{"formula": "luzonite-type Ga0.75Al0.25As", "case": "Ru atom occupying an Al lattice site, an ordered alloy, with the pure elements as reservoirs", "xc": "DFT-HSE06", "remark": "a hybrid suits this metal reservoir poorly; not checked against measurements", "formation energy ΔEf with the Fermi level at the center of the bandgap [eV]": 2.39, "most stable charge state with the Fermi level at midgap [e]": 0.00, "formation energy in the +1 charge state with the Fermi level at the valence band maximum [eV]": 1.64, "formation energy in the 0 charge state with the Fermi level at the valence band maximum [eV]": 2.39, "formation energy in the -1 charge state with the Fermi level at the valence band maximum [eV]": 3.57, "formation energy in the -2 charge state with the Fermi level at the valence band maximum [eV]": 5.15}
{"formula": "ordered Mg0.25Zn0.75Se", "sg": "P-43m, cubic", "case": "Nb atom occupying a Mg lattice site, an ordered alloy, with the pure elements as reservoirs", "xc": "r2SCAN with HSE06 band edges", "remark": "not checked against measurements", "formation energy ΔEf with the Fermi level at the center of the bandgap [eV]": 2.51, "most stable charge state with the Fermi level at midgap [e]": 1}
{"formula": "ordered In0.5Al0.5P", "sg": "P-4m2, tetragonal", "case": "Rh atom occupying an In lattice site, with the pure elements as reservoirs", "xc": "r2SCAN with HSE06 band edges", "remark": "not checked against measurements", "formation energy ΔEf with the Fermi level at the center of the bandgap [eV]": 1.68, "most stable charge state with the Fermi level at midgap [e]": 0.00}
{"formula": "rock-salt PbSe", "sg": "Fm-3m, cubic", "case": "Bi atom occupying a Se lattice site, with the pure elements as reservoirs", "xc": "r2SCAN+rVV10 with HSE06 band edges", "remark": "not checked against measurements", "formation energy ΔEf with the Fermi level at the center of the bandgap [eV]": 2.10, "most stable charge state with the Fermi level at midgap [e]": -1}
{"formula": "BiSbTe3", "sg": "P2/m, monoclinic", "case": "Ga atom occupying a Bi lattice site, an ordered alloy, with the pure elements as reservoirs", "xc": "rev-vdW-DF2 with HSE06 band edges", "remark": "an unsure finite-size correction; not checked against measurements", "formation energy ΔEf with the Fermi level at the center of the bandgap [eV]": 0.32, "most stable charge state with the Fermi level at midgap [e]": 0.00}
{"formula": "MgZnSe2", "sg": "P-4m2", "case": "La on Mg's site, an ordered alloy, with the pure elements as reservoirs", "xc": "rev-vdW-DF2 with HSE06 band edges", "remark": "not checked against measurements", "formation energy ΔEf with the Fermi level at the center of the bandgap [eV]": -0.41, "most stable charge state with the Fermi level at midgap [e]": 1}
{"formula": "ordered PbZr0.5Ti0.5O3", "sg": "R3m, rhombohedral", "case": "Au atom occupying a Zr lattice site, with the pure elements as reservoirs", "xc": "rev-vdW-DF2 with HSE06 band edges", "remark": "not checked against measurements", "formation energy ΔEf with the Fermi level at the center of the bandgap [eV]": 9.32, "most stable charge state with the Fermi level at midgap [e]": -3}
{"formula": "ordered AlSb0.75As0.25", "sg": "P-43m, cubic", "case": "N atom occupying a Sb lattice site, an ordered alloy, with the pure elements as reservoirs", "xc": "DFT-HSE06", "remark": "not checked against measurements", "formation energy ΔEf with the Fermi level at the center of the bandgap [eV]": 0.43, "most stable charge state with the Fermi level at midgap [e]": 0.00, "formation energy in the 0 charge state with the Fermi level at the valence band maximum [eV]": 0.43}
{"formula": "ordered GeSe0.75S0.25", "sg": "P-1, triclinic", "case": "Mo in an interstitial position, an ordered alloy, with the pure elements as reservoirs", "xc": "rev-vdW-DF2 with HSE06 band edges", "remark": "a lower state may be missing; not checked against measurements", "formation energy ΔEf with the Fermi level at the center of the bandgap [eV]": 2.34, "most stable charge state with the Fermi level at midgap [e]": 0.00}
{"formula": "tetragonal perovskite BaTiO3", "case": "Ag atom occupying a Ba lattice site, with the pure elements as reservoirs", "xc": "DFT-HSE06", "remark": "the perfect host is probably unstable at 0 K; not checked against measurements", "formation energy ΔEf with the Fermi level at the center of the bandgap [eV]": 6.72, "most stable charge state with the Fermi level at midgap [e]": -1, "formation energy in the +1 charge state with the Fermi level at the valence band maximum [eV]": 6.58, "formation energy in the -1 charge state with the Fermi level at the valence band maximum [eV]": 8.39}
{"formula": "HfSiO4", "sg": "I41/amd", "case": "Nb on Si's site, with the pure elements as reservoirs", "xc": "DFT-HSE06", "remark": "a hybrid suits this metal reservoir poorly; not checked against measurements", "formation energy ΔEf with the Fermi level at the center of the bandgap [eV]": 2.48, "most stable charge state with the Fermi level at midgap [e]": 1, "formation energy in the +1 charge state with the Fermi level at the valence band maximum [eV]": -1.14, "formation energy in the 0 charge state with the Fermi level at the valence band maximum [eV]": 3.67, "formation energy in the -1 charge state with the Fermi level at the valence band maximum [eV]": 9.47, "formation energy in the -4 charge state with the Fermi level at the valence band maximum [eV]": 28.93}
{"formula": "inverse spinel Zn2SnO4", "sg": "P4122, tetragonal", "case": "Mo atom occupying a Zn lattice site, on the 4a site with 6 O neighbours at a mean 2.13 Å, with the pure elements as reservoirs", "xc": "r2SCAN with HSE06 band edges", "remark": "a lower state may be missing; not checked against measurements", "formation energy ΔEf with the Fermi level at the center of the bandgap [eV]": -1.27, "most stable charge state with the Fermi level at midgap [e]": 2}
{"formula": "rutile GeO2", "case": "Ba atom occupying a Ge lattice site, with the pure elements as reservoirs", "xc": "rev-vdW-DF2 with HSE06 band edges", "remark": "not checked against measurements", "formation energy ΔEf with the Fermi level at the center of the bandgap [eV]": 7.42, "most stable charge state with the Fermi level at midgap [e]": -1}
{"formula": "cubic BN", "case": "Ag in an interstitial position, with the pure elements as reservoirs", "xc": "DFT-HSE06", "remark": "a lower state may be missing; not converged with the cell's size; the guest may have taken a host atom's site; not checked against measurements", "formation energy ΔEf with the Fermi level at the center of the bandgap [eV]": 19.72, "most stable charge state with the Fermi level at midgap [e]": 1, "formation energy in the +1 charge state with the Fermi level at the valence band maximum [eV]": 16.82, "formation energy in the -1 charge state with the Fermi level at the valence band maximum [eV]": 22.68, "formation energy in the -3 charge state with the Fermi level at the valence band maximum [eV]": 34.02}
{"formula": "Si2CN4", "sg": "Aea2", "case": "Ag on C's site, with the pure elements as reservoirs", "xc": "r2SCAN with HSE06 band edges + a polaron self-interaction correction", "remark": "not converged with the cell's size; not checked against measurements", "formation energy ΔEf with the Fermi level at the center of the bandgap [eV]": 6.25, "most stable charge state with the Fermi level at midgap [e]": -2}
{"formula": "GaAl3P4", "sg": "P-43m", "case": "In on Al's site, an ordered alloy, with the pure elements as reservoirs", "xc": "DFT-HSE06", "remark": "not checked against measurements", "formation energy ΔEf with the Fermi level at the center of the bandgap [eV]": 0.94, "most stable charge state with the Fermi level at midgap [e]": 0.00, "formation energy in the 0 charge state with the Fermi level at the valence band maximum [eV]": 0.94}
{"formula": "stibnite Sb2S3", "sg": "Pnma, orthorhombic", "case": "Si atom occupying a Sb lattice site, on the 4c site with 5 S neighbours at a mean 2.70 Å, with the pure elements as reservoirs", "xc": "DFT-HSE06", "remark": "not checked against measurements", "formation energy ΔEf with the Fermi level at the center of the bandgap [eV]": -0.41, "most stable charge state with the Fermi level at midgap [e]": 1, "formation energy in the +1 charge state with the Fermi level at the valence band maximum [eV]": -1.32, "formation energy in the -1 charge state with the Fermi level at the valence band maximum [eV]": 1.55}
{"formula": "rhombohedral LaAlO3", "sg": "R-3c", "case": "Si on La's site, with the pure elements as reservoirs", "xc": "r2SCAN with HSE06 band edges", "remark": "not checked against measurements", "formation energy ΔEf with the Fermi level at the center of the bandgap [eV]": 6.16, "most stable charge state with the Fermi level at midgap [e]": 1}
{"formula": "LiNbO3-type LiTaO3", "case": "Pd in an interstitial position, with the pure elements as reservoirs", "xc": "rev-vdW-DF2 with HSE06 band edges", "remark": "a lower state may be missing; the guest may have taken a host atom's site; not checked against measurements", "formation energy ΔEf with the Fermi level at the center of the bandgap [eV]": 2.88, "most stable charge state with the Fermi level at midgap [e]": 2}
{"formula": "GaAlSb2", "sg": "P-4m2", "case": "Cd on Al's site, an ordered alloy, with the pure elements as reservoirs", "xc": "r2SCAN+rVV10 with HSE06 band edges", "remark": "not checked against measurements", "formation energy ΔEf with the Fermi level at the center of the bandgap [eV]": 0.65, "most stable charge state with the Fermi level at midgap [e]": -1}
{"formula": "α-GeSe", "case": "Au atom occupying a Ge lattice site, with the pure elements as reservoirs", "xc": "r2SCAN+rVV10 with HSE06 band edges", "remark": "not checked against measurements", "formation energy ΔEf with the Fermi level at the center of the bandgap [eV]": 0.85, "most stable charge state with the Fermi level at midgap [e]": -1}
{"formula": "MgAl2O4 spinel", "sg": "Fd-3m, cubic", "case": "Sr atom occupying a Mg lattice site, with the pure elements as reservoirs", "xc": "rev-vdW-DF2 with HSE06 band edges", "remark": "not checked against measurements", "formation energy ΔEf with the Fermi level at the center of the bandgap [eV]": 2.30, "most stable charge state with the Fermi level at midgap [e]": 0.00}
{"formula": "PbZrO3", "sg": "Pbam", "case": "interstitial C, with the pure elements as reservoirs", "xc": "r2SCAN with HSE06 band edges", "remark": "a lower state may be missing; not checked against measurements", "formation energy ΔEf with the Fermi level at the center of the bandgap [eV]": 2.17, "most stable charge state with the Fermi level at midgap [e]": 4}
{"formula": "wurtzite InN", "sg": "P63mc, hexagonal", "case": "Ar in an interstitial position, with the pure elements as reservoirs", "xc": "rev-vdW-DF2 with HSE06 band edges", "remark": "an unsure finite-size correction; a lower state may be missing; not checked against measurements", "formation energy ΔEf with the Fermi level at the center of the bandgap [eV]": 5.96, "most stable charge state with the Fermi level at midgap [e]": 0.00}